First-principles data

When NbW3S7Se (Pm) (-2% biaxial strain in the (001) plane) is calculated with PBE+D3(BJ), the volume per atom is 17.3 Å³/atom.
When ordered Mg₀.₄Zn₀.₆O (R3m) (at 2 GPa) is calculated with vdW-DF2, the volume per atom is 12.7 Å³/atom.
When ordered Sn₀.₅Si₁.₅GeC (Cm) is calculated with PBE, the volume per atom is 16.4 Å³/atom.
When La2ScInO6 (P4/mmm) is calculated with r2SCAN, the volume per atom is 13.8 Å³/atom.
We ran PBEsol on WMoO5 (I4mm) and found that its volume per atom is 17.6 Å³/atom.
When ordered Zn₀.₂₅Cd₀.₇₅S (Cm) (+3% uniaxial strain along [001]) is calculated with Stillinger-Weber (force field), the volume per atom is 23.9 Å³/atom.
When GeSb (germanium antimonide) (Pm3̄m) is calculated with r2SCAN, the volume per atom is 22.7 Å³/atom.
We ran PBEsol on Mg₃PAs (Cmme) (-2.4% uniaxial strain along [001]) and found that its volume per atom is 22.1 Å³/atom.
We ran MACE-MPA-0 (machine-learned potential) on intermetallic CoAg (R3̄m) and found that its volume per atom is 14.6 Å³/atom.
When GaAl5P3As3 (P3m1) is calculated with GFN1-xTB (tight binding), the volume per atom is 21.7 Å³/atom.
We ran rev-vdW-DF2 on CrMnP2S6 (C2) (+1.5% biaxial strain in the (001) plane) and found that its volume per atom is 19.3 Å³/atom.
When B2 lithium auride is calculated with r2SCAN, the volume per atom is 14.8 Å³/atom.
When PbGe₃ (lead germanide) (P4̄m2) is calculated with LDA, the volume per atom is 26.7 Å³/atom.
We ran r2SCAN on PbSnSrBaO₆ (Pmm2) (remark: doubtful) and found that its volume per atom is 14.6 Å³/atom.
When ordered Mg₀.₅Zn₀.₅O (R3̄m) is calculated with PBEsol+D3(BJ), the volume per atom is 9.3 Å³/atom.
When BaCaTi2O6 (Pm) is calculated with LDA, the volume per atom is 11.8 Å³/atom.